crystal & space group & case & theory & remark & result \\
\hline
hexagonal La$_{2}$O$_{3}$ & P$\bar{3}$m1 & Y$_\text{La}$, spin state with total moment 1 μB for defect charge +1 and 0 μB for defect charge 0 & HSE06 + one-dimensional multiphonon theory & the host also self-traps holes; from an extrapolated curve; such values missed their lab check badly, and real capture can be far faster & σ$_{p}$ (direct multiphonon, 300 K, q = 0) 7.4e-16 cm²; σ$_{p}$ (direct multiphonon, 150 K, q = 0) 2.6e-16 cm²; σ$_{p}$ (direct multiphonon, 450 K, q = 0) 1.2e-15 cm²; direct multiphonon hole capture coefficient at 300 K for the defect in charge state 0 5.8e-09 cm³/s; apparent activation energy E$_{σ}$ for hole capture at charge 0, from the cross-section near 300 K 0.04 eV \\
w-AlN & - & V$_\text{Al}$–Y$_\text{Al}$, N↑ − N↓ equivalent to 2 μB at q = -1 and 1 μB at q = -2, higher-lying local minimum at q = -1 & HISS & such barriers missed their lab check, and real ones can be far lower & activation barrier for capture of a hole at charge -2, Marcus model 0.88 eV \\
quartz-type GeO$_{2}$ & - & V$_\text{O}$–V$_\text{O}$, charge +1, spin 1/2, about C1 symmetry, nucleus: O with 2 Ge at 1.73 to 1.77 Å, 3.55 Å from the atom with the most spin & HSE06 & this charge is never the stable one & isotropic hyperfine interaction with the oxygen-17 nucleus -19.1 MHz; ¹⁷O anisotropic HFCC A$_{aniso}$ (A∥ = A$_{iso}$ + 2A_aniso) -3.73 MHz; electric quadrupole interaction constant eQV_zz/h of O-17 -7.88 MHz; quadrupolar asymmetry parameter η$_{Q}$ 0.44; spin-up minus spin-down electron count in the atom's Voronoi cell 0.021 electrons; s-orbital spin population in the atom's PAW sphere 0.002 electrons \\
pristine TiN (100) facet & - & N atom (bonded to 2 C and Ta; N-C 1.44 Å, N-Ta 2.06 Å) of intact adsorbed Ta(NMe2)5, areal coverage of 0.86 per square nanometer & RPBE ΔSCF on r²SCAN+rVV10 geometries & its lab check passed, but had no case like this; the hole is probably overscreened in this small cell; a charge-transfer final state, so the main line may lie higher & N 1s binding energy (referenced to the Fermi level, calibrated to one measured line) 398.34 eV; N 1s relative binding energy (substrate line set to zero) 1.13 eV \\
otherwise passivated Si(001)-(2×1):Cl surface & - & reaction SiH3CH3(g) → SiH3* + CH3* (dissociative adsorption) at the two atoms of one dimer (bare Si and bare Si), cell area 2.36 nm² & rev-vdW-DF2//r²SCAN+rVV10 & not checked against measurements & adsorption energy E$_{ads}$ of the reactant (negative = exothermic) -0.73 eV; reaction energy ΔE$_{r}$ with respect to the isolated reactants -2.37 eV \\
F_O defect in amorphous InGaZnO$_{4}$ with a low mass density of 5.53 g cm⁻³ & - & O site with Ga–O = 1.83 Å, Zn–O = 1.98, 2.49 Å and In–O = 2.16 Å before defect formation & HSE06 (relaxed in HSE06) & a learned potential made the glass; not checked against measurements; one site in one model; in a larger cell the conduction band may take its electrons & transition level ε(−/+) measured down from the CBM -0.51 eV \\
an adlayer of SiCl on W(110) & - & 1.14 nm² cell & optB88-vdW//rev-vdW-DF2 & at best metastable in rev-vdW-DF2; a forced packing, past saturation; lies above a mixture of thinner and denser layers in rev-vdW-DF2 & integral formation energy per adsorbate at 11.4 nm⁻² coverage, vs. SiH$_{4}$(g), HCl(g) and H$_{2}$(g) -1.65 eV; integral formation energy per adsorbate at 13.2 nm⁻² coverage, vs. SiH$_{4}$(g), HCl(g) and H$_{2}$(g) -0.94 eV \\
a-InGaZnO (In:Ga:Zn = 5:1:3) & - & In atom (bonded to 5 O; to 6 O without the defect; 2.68 Å from the defect) at an O vacancy (charge 0; the missing O was bonded to 2 In and 2 Zn; nearest metals Zn at 1.7 Å, Zn at 1.8 Å, In at 2.4 Å, In at 2.7 Å and Zn at 2.7 Å) & r2SCAN & not checked against measurements; a learned potential made the glass; with the core hole its sign may differ & initial-state ΔBE(In 1s) vs. the In mean in the defect-free film 0.24 eV; initial-state In 1s core-level shift (CLS) from the same atom's binding energy in the pristine structure 0.19 eV \\
anatase TiO$_{2}$ & I4$_{1}$/amd & P$_\text{i}$ & DD-RSH-CAM & a lower state may be missing; an unsure finite-size correction; this method missed its lab check on levels & zero-phonon line (ZPL) for hole capture at q = +4 3.97 eV; d$_{FC}$ (hole capture, initial charge state +4) 1.25 eV; average phonon energy for hole capture in charge state +4 85 meV; Huang–Rhys factor S (lower bound, hole capture, q = +4) 14.8; classical barrier height E$_{b}$ for nonradiative h⁺ capture at q = +4 1.47 eV; peak emission energy E$_{em}$ for hole capture at charge +4 (if radiative) 2.72 eV \\
an O vacancy in amorphous In-Ga-Zn oxide (In:Ga:Zn = 1:2:1) & - & - & HISS & a learned potential made the glass; not checked against measurements; in r2SCAN it would probably ionise first at most sites; a larger cell would probably lower r2SCAN's barrier at some sites & site-to-site standard deviation of the minimum single-hop vacancy migration barrier, q = 0 0.77 eV \\
ZrC & Fm$\bar{3}$m & Ru$_\text{Zr}$ & r2SCAN & not checked against measurements & defect formation energy of dissolved Ru, chemical potentials fixed by bulk Ru and bulk Zr 4.39 eV \\
PF$_{2}$O* → PF$_{2}$* + O* on Rh(111) & - & - & RPBE//rev-vdW-DF2 & - & activation energy from the adsorbed reactant 1.60 eV \\
Si0.5Ge0.5(100)-(2×1), with one H on each dimer atom, after replacing 3.3 H per nm² by Cl & - & removal of one surface atom as GeCl4(g), 1.23 nm² cell & HSE06//r²SCAN+rVV10 & not checked against measurements; an upper bound; one random arrangement of the alloy & removal energy at the easiest site found, with any ligands taken from the surface 7.61 eV \\
amorphous Ga-Zn oxide (Ga:Zn = 1:5) & - & Ga atom (with a share of the trapped electrons; neighbours O at 1.84, 1.89 and 1.95 Å; nearest metal Zn at 2.34 Å; 2.46 Å from the defect) at an O vacancy holding one H (charge -1; as H on metal; the missing O was bonded to 2 Ga and 1 Zn; nearest metals Ga at 1.7 Å, Zn at 1.8 Å, Ga at 2.5 Å, Zn at 3.1 Å and Zn at 3.3 Å) & r2SCAN & such values missed their lab check; a learned potential made the glass; metals trap two of the electrons, and in HSE06 such forms are almost never as stable as charge +1 & ⁷¹Ga quadrupolar coupling constant C_Q 29.4 MHz; η$_{Q}$ 0.68 \\
a free-standing (-111) film of 6 cation layers cut from monoclinic (P21/c) HfO2 & - & 2×1 cell, bare & one-shot HSE06 on r²SCAN+rVV10 orbitals and geometries & not checked against measurements; the k-mesh can miss a band edge & IP (average of both sides) 7.60 eV; average electron affinity (EA) of the top and bottom surfaces 2.20 eV; calculated bandgap energy (counting any surface states) 5.40 eV \\
non-crystalline Ga$_{2}$O$_{3}$ & - & O atom (bonded to 3 Ga; 2.31 Å from the defect) at an O vacancy holding one H (charge -1; as H on metal; the missing O was bonded to 4 Ga; nearest metals Ga at 1.9 Å, Ga at 2.1 Å, Ga at 2.2 Å, Ga at 2.3 Å and Ga at 3.2 Å) & r2SCAN & such values missed their lab check; a learned potential made the glass; metals trap two of the electrons, and in HSE06 such forms are almost never as stable as charge +1 & NQCC C_Q for ¹⁷O 4.99 MHz; η$_{Q}$ 0.37 \\
single gas-phase pair of neutral Fe and Sr atoms & - & putative electronic ground state & scalar-relativistic r²SCAN & - & relative energy E$_{rel}$ of the second-lowest vs. the lowest electronic configuration found at 2.4 Å 0.28 eV \\
bare Cu(111) & - & reaction Ru(tmm)(CO)3 → Ru(tmm)(CO)2* + CO* (Ru(tmm)(CO)3 = tricarbonyl(trimethylenemethane)ruthenium) at a full inhibitor layer of benzenethiol (bound by PhSH → C6H5S* + ½ H2; 5.4 per nm²), less one molecule per cell,, 1.48 nm² cell & r²SCAN+rVV10 & not checked against measurements; a higher saddle may lie on the way; a lower path may exist; the inhibitors move aside, over an unknown barrier & E$_{TS}$ relative to the separated reactants 2.90 eV; E$_{TS}$ − E$_{IS}$, with the adsorbed state as initial state (IS) 3.34 eV; increase in TS energy caused by the inhibitor, relative to the uninhibited surface, each at its best site 3.65 eV \\
gaseous Zn(dmae) & - & name: (2-dimethylaminoethoxo)zinc & ωB97M-V//ωB97X-D3(BJ) & not checked against measurements & vertical IE 6.93 eV; vertical electron affinity 0.68 eV; adiabatic EA (anion rearranges during geometry optimization) 1.27 eV; vertical detachment energy (VDE) of the structurally rearranged anion 2.11 eV \\
MoO$_{2}$Br$_{2}$* → MoOBr$_{2}$* + O* on Mo(110) already carrying 14.3 × 10¹⁴ Zn adatoms/cm² & - & supercell area of 1.12 nm² & harmonic transition-state theory on r²SCAN+rVV10//rev-vdW-DF2 & the same calculation in rev-vdW-DF2 missed its lab check on clean surfaces' barriers; DFT didn't follow the whole path; may be too fast, as any rise to the separated fragments isn't counted & log10 k$_{f}$(200 °C) in s⁻¹ -0.2; log10 k$_{f}$(300 °C) in s⁻¹ 2.0; log10 k$_{f}$(400 °C) in s⁻¹ 3.5; reactive sticking coefficient at 300 °C (log10) -0.2 \\
aqueous cleavage of the Si-Si bond of Si(OH)-Si across the dimer of a nine-atom cage cut from Si(100) and capped with H (a cluster model of silicon) by F⁻ & - & microsolvated by 3 extra waters, 1 mol/L etchant, associative route & LC-ωPBE-D3(BJ)/SMD//B3LYP-D4 & this method missed its lab check & ΔG of the product complex vs. separated reactants (25 °C) -38.3 kJ/mol \\
single-silanol-terminated (101) surface of α-cristobalite SiO$_{2}$ with a hydroxyl density of 4.9 nm⁻² & - & etch step (*O)3Si(OCH3) + HCl(g) → (*O)3SiCl + CH3OH(g) (HCl replacing OCH3), cell area 1.63 nm² & HSE06-D3(BJ)//r²SCAN+rVV10 with a CCSD(T) cluster correction & r2SCAN+rVV10 missed its lab check on barriers & E(TS) − E(adsorbed reactants) 1.30 eV; TS energy relative to isolated reactants 0.92 eV; reverse barrier from the adsorbed products 0.91 eV \\
ZnS(110) (B3 structure) with a partially dissociated H$_{2}$S layer (1:1 with surface Zn, one-third present as SH + H) & - & band of the wag of SH2 bonded to Zn (mixed with the bend of SH bonded to Zn; rock of SH2 bonded to Zn; the higher in wavenumber of 2 such; one mode per cell), 1.2 nm² surface cell & PBEsol & not checked against measurements & IR intensity per cell from the dynamic dipole normal to the surface 0.0 km/mol \\
a-InGaZnO (In:Ga:Zn = 4:2:3) & - & O atom (bonded to 2 In and 1 Zn; 3.08 Å from the defect) at interstitial H (charge -1; as H on metal; nearest metals In at 1.8 Å, In at 2.0 Å, Ga at 2.8 Å, Zn at 3.3 Å and Zn at 3.4 Å) & r2SCAN & such values missed their lab check; a learned potential made the glass; usually not the lowest form at this charge; includes a lasting rearrangement of the glass & NQCC C_Q for ¹⁷O 4.68 MHz; η$_{Q}$ 0.20 \\
polar Pca2₁ Hf$_{0.5}$Zr$_{0.5}$O$_{2}$ containing La on 12.5% of cation sites together with compensating O-site vacancies on 3.12% of O sites & - & 0 GPa, Hf$_{14}$Zr$_{14}$La$_{4}$O$_{62}$ quasirandom supercell, single configuration, single domain, 1-axis on the long axis, 3-axis on the polarization vector as defined from cubic fluorite & HSE06 & not checked against measurements; the polar phase is strongly distorted & stiffness matrix element C44 74 GPa; stiffness matrix element C55 58 GPa; stiffness matrix element C66 77 GPa \\
Al & Fm$\bar{3}$m & Ni on Al's site at the intrinsic stacking fault on (111) & PBEsol on rescaled r²SCAN geometries (VASP) & not checked against measurements & E$_{seg}$ at the site nearest the fault plane, negative for binding 0.073 eV; segregation energy at the lowest-energy site near the fault (negative = bound) -0.044 eV \\
gas-phase electron-impact dissociative ionization GeCl$_{3}$(NH$_{2}$) + e⁻ → Cl⁺ + GeCl$_{2}$(NH$_{2}$) + 2e⁻ & - & - & CCSD(T)//ωB97X-D3(BJ) & not checked against measurements & thermodynamic threshold (T = 0 K) 16.81 eV \\
Al(CH3CH(CH2)CH3)2(CH3) adsorbed on Al-terminated γ-TiAl(110) & - & - & detailed balance with unit sticking on r²SCAN+rVV10//rev-vdW-DF2 & the same calculation in rev-vdW-DF2 missed its lab check on binding energies; the slab's lower magnetic state isn't used & log10(k$_{des}$/s⁻¹) at 200 °C 5.6; log10(k$_{des}$/s⁻¹) at 300 °C 8.1; log10(k$_{des}$/s⁻¹) at 400 °C 9.8 \\
transition state of the gas-phase ligand exchange Pt(MeCp)(CH3)3 + Al(CH3)2Cl → Pt(MeCp)(CH3)2Cl + Al(CH3)3 & - & 2-step reaction in the singlet state, step 1 & ωB97X-D3(BJ) & - & modulus of the imaginary frequency ω‡ 97 1/cm; Hirshfeld charge of the first reactant fragment 0.15 e \\
a-Si$_{3}$N$_{4}$ with 4.3 NH$_{2}$/nm² and 4.3 NH/nm² & - & reaction RuO4 → RuO4* (in which the surface's Si-N bond parts) at a full inhibitor layer of acetic acid (bound by AcOH + NH2* → C2H3O2* + NH3; 4.3 per nm²), less one molecule per cell,, surface cell area 1.16 nm² & HSE06-D3(BJ)//r²SCAN+rVV10 & not checked against measurements; from a constrained structure, not a true saddle; its edge-sharing tetrahedra may be unusually reactive; one patch of a glass that a learned potential made; other bonds change too; the slab has a lower form; the true top may be higher & E$_{TS}$ relative to the separated reactants 0.49 eV; E$_{TS}$ − E$_{IS}$, with the adsorbed state as initial state (IS) 1.12 eV; increase in TS energy caused by the inhibitor, relative to the uninhibited surface, each at its best site -0.06 eV \\
wurtzite-structure Zn$_{0.67}$Mg$_{0.33}$O with 4.17% cation-site occupancy by aluminum and 2.08% charge-compensating metal-site vacancies & - & σ = 0, single SQS configuration, Zn$_{29}$Mg$_{16}$Al$_{2}$O$_{48}$ & PBEsol & not checked against measurements & k_t² 12.3 % \\
clean Ru(0001) surface & - & reacted N2O (split into N2 (on Ru) and O (on Ru)), areal coverage of 0.99 per square nanometer & r²SCAN on r²SCAN+rVV10 geometries & other products may be lower & work function with the adsorbate present 5.13 eV \\